Calculated properties

ScAgP2Se6 (No. 163) / r2SCAN+rVV10 and r2SCAN / Raman shift Δν̃ of the most intense peak: 218 cm⁻¹ / area percentage of the strongest Raman peak: 44 / differential Raman cross section per unit volume of the strongest line: 7400 ×10⁻⁹ per cm per sr / total Raman scattering efficiency S: 17000 ×10⁻⁹ per cm per sr / isotropic average of the electronic dielectric tensor: 7.61
AlTaO4 (aluminum tantalate) (No. 109) / r2SCAN meta-GGA / C11: 470 GPa / C12: 52.4 GPa / C13: 156 GPa / C33: 503 GPa / C44: 136 GPa / C66: 64.4 GPa
In(TeO3)F (P21/c), at 300 K / r2SCAN+rVV10 / size of cubic forces relative to harmonic forces in per cent for classical thermal motion: 15 / percentage share of four-phonon interactions in the scattering of heat-conducting phonons: 7 / percentage contribution of tunneling to thermal conductivity: 9
Ga2SiO4F2 (Pnma) / r2SCAN meta-GGA / ε(0): 7.9
dolomite-type MgSnB2O6, T/K = 300 / r2SCAN meta-GGA / size of cubic forces relative to harmonic forces in per cent for classical thermal motion: 13 / percentage share of four-phonon interactions in the scattering of heat-conducting phonons: 3 / percentage contribution of tunneling to thermal conductivity: 2
GaHg2CuS4 (No. 82) / r2SCAN meta-GGA / mean on-site interatomic force constant (IFC) for Cu: 62 N/m / mean on-site interatomic force constant (IFC) for Hg: 65 N/m / mean on-site interatomic force constant (IFC) for Ga: 167 N/m / mean on-site interatomic force constant (IFC) for S: 135 N/m
VFeSbO6 (No. 102), T/K = 300 / r2SCAN+U / median heat-carrier MFP: 51 nm / median speed of heat-carrying phonons: 4.0 km s⁻¹ / median lifetime of heat-carrying phonons: 9.0 ps
chalcopyrite-ordered Ga2SbAs / r2SCAN+rVV10 / rms vibrational amplitude of gallium along a single axis at T = 298 K: 0.100 Å / rms vibrational amplitude of antimony along a single axis at T = 298 K: 0.092 Å / rms vibrational amplitude of arsenic along a single axis at T = 298 K: 0.090 Å
Nb13LiO33 (No. 12) / r2SCAN meta-GGA / ΔHf: -2.86 eV/atom
BaSn2IF5 (Pmma), holes / r2SCAN+SOC / thermopower S with 1e+18 carriers/cm³ at 600 K: 593 uV/K / thermopower S with 1e+19 carriers/cm³ at 600 K: 395 uV/K / thermopower S with 1e+20 carriers/cm³ at 600 K: 199 uV/K / thermopower S with 1e+21 carriers/cm³ at 600 K: 50 uV/K
FeMn2Ge5 (No. 118), T/K = 600 / r2SCAN meta-GGA (remark: metallic, and in good metals electrons carry most of the heat; the lattice part leaves out scattering by electrons, so may be too high) / lattice thermal conductivity along the a axis: 1.4 W/mK / κL along b: 1.4 W/mK / lattice thermal conductivity along the c axis: 1.0 W/mK
Cu2Mg2SrGe2 (No. 166) / r2SCAN meta-GGA / Drude plasma frequency: 3.7 eV / rms Fermi velocity: 0.68 ×10⁶ m/s / electron–phonon coupling-weighted log-average phonon energy ħω_log: 16 meV / root-mean-square phonon energy ħω_2 weighted by electron–phonon coupling: 19 meV / Eliashberg function moment 2∫ω α²F(ω) dω: 82 meV² / phonon energy at which the cumulative electron-phonon coupling λ(ω) reaches half its total: 15 meV
Al2Cu2Te3Se (No. 5) / r2SCAN and r2SCAN+rVV10 (remark: signs depend on the cell's orientation) / ionic contribution to the electro-optic coefficient r43: -0.37 pm/V / ionic contribution to the electro-optic coefficient r32: -0.31 pm/V / ionic contribution to the electro-optic coefficient r63: -0.29 pm/V / ionic contribution to the electro-optic coefficient r52: -0.23 pm/V / ionic contribution to the electro-optic coefficient r41: -0.17 pm/V / ionic contribution to the electro-optic coefficient r12: 0.34 pm/V
KCrS2 (potassium chromium disulfide) (No. 166) / r2SCAN meta-GGA (remark: without LO-TO splitting) / highest-frequency Γ mode without LO–TO splitting: 335 cm⁻¹
InAuTe2 (No. 121) / r2SCAN+rVV10 / cV(298 K): 0.171 J/(g K)
erniggliite (SnTl2As2S6) / r2SCAN+SOC (remark: The undoped crystal's own electrons and holes change the coefficient by 10 μV/K or more up to 10¹⁸ per cm³ at 900 K, and the second set's often at heavier doping and lower temperature too. Those values hang on the gap, and on giving electrons and holes the same relaxation time. r2SCAN usually makes a gap too narrow. HSE06 gives these bands a gap of 1.64 eV) / thermopower S (undoped, a direction, 900 K): -436 uV/K / intrinsic Seebeck coefficient along the c axis at 900 K: -60 uV/K